Calculated properties

MACE-MPA-0 (machine-learned potential) run on ordered Ga₀.₂Al₀.₈Sb (Imm2), (100) surface, 6.5 Å film finished: surface energy = 0.48 J/m2